Calculated properties

We ran DFT (PBEsol) on Ba3Sb2O8 (space group R-3m) (-1.2% (0001) biaxial strain) (remark: without LO-TO splitting) and found that its highest zone-center phonon frequency is 750 cm-1.

When NbV2SiC4 (space group P3m1) is calculated with MACE-MPA-0 (machine-learned potential), the volume is 11.9 Å³/atom.

We ran MACE-MPA-0 (machine-learned potential) on Ag3AlGa2O6 (space group C2/m) and found that its volume is 12.2 Å³/atom.

When Pd7Sb (space group Fm-3m) is calculated with HSEsol, the density of states within about 0.2 eV of the Fermi level is 0.749 states/eV per atom, the shear modulus (Hill average) is 28.96 GPa, the Young's modulus (Hill average) is 82.77 GPa, the elastic constant C11 is 205.1 GPa, the elastic constant C12 is 189.8 GPa and the elastic constant C44 is 64.48 GPa.

We ran hybrid DFT (HSE06) on In2GaSbAs2 (space group I-4m2) (remark: doubtful: the gap is so narrow that the bands may be inverted) and found that its mean electron effective mass is 0.02 m_e.

We ran DFT (r2SCAN) on BaSr2ZrAl2O9 (space group P-3m1) (+0.5% (0001) biaxial strain) (remark: without LO-TO splitting) and found that its highest zone-center phonon frequency is 767 cm-1.

We ran DFT (r2SCAN) on Ti2GaN (space group R-3m) (remark: without LO-TO splitting) and found that its highest zone-center phonon frequency is 597 cm-1.

When MgCd3Zn2Se6 (space group P3m1) is calculated with hybrid DFT (HSE06) (remark: without LO-TO splitting), the highest zone-center phonon frequency is 308 cm-1.

We ran DFT-LDA on ordered Sn0.125Ge0.75Si0.125 (space group P3m1) (remark: without LO-TO splitting) and found that its highest zone-center phonon frequency is 370 cm-1.

Experiment gives unstrained InGaZnO4 (phase not stated) an electronic permittivity of 3.6. We ran DFT (r2SCAN) on InGaZnO4 (space group R3m) (uniaxial strain ∥ [11-20]: -4.5%) and found that its lowest optical phonon at the zone centre (negative if imaginary) is 85.04 cm⁻¹, its mean electronic relative permittivity is 4.067 and its long-wavelength refractive index (mean over directions) is 2.017.

When TlGeSbBr6 (space group P312) is calculated with DFT (PBEsol), the hole mass (harmonic mean over directions) is 0.478 m_e, the shear modulus (Hill average) is 5.00 GPa, the Young's modulus (Hill average) is 13.55 GPa, the elastic constant C11 is 28.16 GPa and the elastic constant C12 is 17.74 GPa.

When CaCu2In (space group Fm-3m) is calculated with HISS+SOC, the calculated band gap is 0.00 eV.